First-principles data

* In2SnTe4 in I-4: r2SCAN+rVV10 (remark: elastically unstable) crystal density 5.77 g cm⁻³